monoclinic HfO2 (P21/c), ε_xx = ε_yy = -3% referred to the polar phase's (011) plane, this phase's own lowest-energy orientation
functional: r2SCAN meta-GGA
remark: not checked against measurements
average clamped static dielectric constant: 19.0
static permittivity normal to the film (at fixed strain, with its long axis at about 45° to the film's normal, its twofold axis in the film's plane and the normal within its acute angle): 16.9
mean electronic dielectric constant: 4.53
smallest principal static relative permittivity, strain-clamped: 15.1
intermediate principal low-frequency dielectric constant at constant strain, ionic plus electronic: 18.9
largest principal static ε_r at constant strain: 22.9

monoclinic HfO2, space group P21/c, doped with gadolinium (6.25% of cation sites) and containing 1.56% compensating oxygen vacancies, polar-phase (001) in-plane lattice, ε_∥ = -2%, this phase in its lowest-energy epitaxial orientation, single quasirandom Hf30Gd2O63 supercell
functional: DFT (PBEsol)
remark: not checked against measurements
average clamped static dielectric constant: 17.2
zero-frequency out-of-plane permittivity, strain-clamped, with the long axis along the film normal and an in-plane twofold axis: 15.1
mean electronic dielectric constant: 4.93
smallest principal static relative permittivity, strain-clamped: 14.7
intermediate principal low-frequency dielectric constant at constant strain, ionic plus electronic: 18.0
largest principal static ε_r at constant strain: 18.9